Computed values

According to r2SCAN+rVV10, monoclinic thallium indium uranium telluride Tl₂InUTe₄ (P2/m) has a minimum indium–tellurium bond distance d_min of 3.03 Å, a minimum uranium–tellurium bond distance d_min of 3.09 Å and a minimum thallium–tellurium bond distance d_min of 3.39 Å. According to r2SCAN+U, triclinic CrV₅(PO₄)₆ (P1) has a minimum phosphorus–oxygen bond distance d_min of 1.49 Å, a minimum vanadium–oxygen bond distance d_min of 1.91 Å and a minimum chromium–oxygen bond distance d_min of 1.92 Å. At the DFT-r2SCAN level, tetragonal intermetallic Y₅In₂Sn (I4/mcm) shows a nearest-neighbour spacing d(In–In) of 3.02 Å, a minimum yttrium–indium bond distance d_min of 3.17 Å and a minimum yttrium–tin bond distance d_min of 3.35 Å. According to DFT-r2SCAN, monoclinic intermetallic Ca₂NiGa₂ (C2/m) has a minimum nickel–gallium bond distance d_min of 2.39 Å and a minimum calcium–gallium bond distance d_min of 3.05 Å.